1. L12 CuPt<sub>3</sub>: GGA-PBEsol density ρ 19.01 g/cm³, mean NN distance 2.716 Å, lattice constant a 3.841 Å, average bond length from Pt to its 12 closest atoms 2.716 Å, average bond length from Cu to its 12 closest atoms 2.716 Å
2. IrCuAl<sub>2</sub> (P4/mmm): GGA-PBEsol density ρ 9.794 g/cm³, mean NN distance 2.567 Å, lattice constant a 2.963 Å, c-axis lattice parameter 5.981 Å, average distance from the Ir site to its 14 nearest neighbors 2.753 Å